Simulation summary

HSE06 run on La2Y2PSbBi2 (P2/m), +2.4% (100) biaxial strain finished: calculated VBM–CBM gap = 0.00 eV
HSE06 run on BiAgEu (P63mc) finished: calculated VBM–CBM gap = 0.00 eV
B1WC run on Rb2Ga2SiGe (P-6m2), +3% biaxial strain in the (0001) plane finished: calculated VBM–CBM gap = 0.50 eV
HSE06+D3(BJ) run on Hf2SnSe4Te2 (C2/m) (remark: doubtful) finished: calculated VBM–CBM gap = 0.23 eV
LDA run on PbHf4SiAs6 (I-42m) finished: calculated VBM–CBM gap = 0.00 eV
DD-RSH-CAM run on V2Mg3O8 (Cmce) finished: calculated VBM–CBM gap = 6.97 eV; vs measured: optical gap 3.85 eV (fundamental absorption boundary, optical absorption)
HSE06 run on Pd3Zn6IrRu2 (Cmmm) finished: calculated VBM–CBM gap = 0.00 eV
HSE06 run on ordered InP0.5As0.5 (R3m), +1% (0001) biaxial strain finished: calculated VBM–CBM gap = 0.71 eV
HSE06 run on BaCaBO3F (P-6) finished: calculated VBM–CBM gap = 4.97 eV
r²SCAN run on Cu2PtNb (P4/mmm) finished: calculated VBM–CBM gap = 0.00 eV
optB88-vdW run on ThSiSe (I4/mmm), [110]–[001] shear strain: +1.5% finished: calculated VBM–CBM gap = 0.00 eV
mBEEF run on Ag5Sn (C2) finished: calculated VBM–CBM gap = 0.00 eV
r2SCAN+D3(BJ) run on CsBrF2 (R-3m) finished: calculated VBM–CBM gap = 3.53 eV
HSE06 run on NiWSi2 (Cm) finished: calculated VBM–CBM gap = 0.00 eV
HSE06 run on InGa7P8 (R3m) finished: calculated VBM–CBM gap = 1.96 eV
HSE06 run on 2H-SiC, +1.6% [1-100] uniaxial strain, lateral dimensions fixed finished: calculated VBM–CBM gap = 3.25 eV; vs measured: unstrained SiC (2H, P63mc): band gap 3.33 eV
r²SCAN run on Hf3TiSn2 (Fmm2) finished: calculated VBM–CBM gap = 0.00 eV
HISS run on fluorite-type NiSi2, +1.5% (110) biaxial strain finished: calculated VBM–CBM gap = 0.00 eV
r2SCAN+D3(BJ) run on SiTeI (C2/m) finished: calculated VBM–CBM gap = 1.46 eV
WC run on AlHf2Si2 (Immm) finished: calculated VBM–CBM gap = 0.00 eV
HSEsol run on VAl (P21/m) finished: calculated VBM–CBM gap = 0.00 eV
HISS+SOC run on InAuPdTi (F-43m) finished: calculated VBM–CBM gap = 0.00 eV
PBEsol+D3(BJ)+SOC run on NiAs-type BaO (P63/mmc), -2.4% uniaxial deformation along [1-100] finished: calculated VBM–CBM gap = 2.34 eV; vs measured: unstrained BaO (rocksalt, Fm-3m): band gap 4.0 eV
PBEsol run on GaAlIn4N6 (Pm), -1% uniaxial deformation along [100] finished: calculated VBM–CBM gap = 0.21 eV
HSE06 run on OsFeMn2Si8 (I4/mmm) finished: calculated VBM–CBM gap = 0.00 eV
HSE06 run on MoN (P63/mmc), +1% [0001] uniaxial strain, lateral dimensions fixed finished: calculated VBM–CBM gap = 0.00 eV; vs measured: unstrained MoN (hexagonal, ordered, P63mc): band gap 0 eV (a metal, no gap)
HISS run on Mg2AgRbSb2 (P4mm) finished: calculated VBM–CBM gap = 0.00 eV
DD-r2SCANH run on Cs2K2Mg4SbAs3 (I4mm), -0.75% biaxial strain in the (001) plane finished: calculated VBM–CBM gap = 2.08 eV
HSE12s+SOC run on Cr2MnMo3V6 (Cmmm), +2.4% uniaxial deformation along [010] finished: calculated VBM–CBM gap = 0.00 eV
HSE06 run on CdBeSeTe (Pmm2), +1% uniaxial deformation along [001] finished: calculated VBM–CBM gap = 1.80 eV
HSE06 run on Ru2YSrGe2 (P4mm), in the SrCaRu2Ge2 lattice finished: calculated VBM–CBM gap = 0.00 eV
HISS+SOC run on Al2Hf4CB (P-3m1) finished: calculated VBM–CBM gap = 0.00 eV